Computed values

crystal & symmetry & functional & remark & relative total energy (P42/mnm phase taken as zero) [meV/atom] \\
\hline
wurtzite beryllia & P6$_3$mc & TPSS & doubtful: it includes the strain energy of another functional's geometry & -19.85 \\
niningerite (magnesium sulphide) & - & LDA & - & -110.3 \\
Zr$_2$N & Pnnm & SevenNet-0 (machine-learned potential) & - & -19.21 \\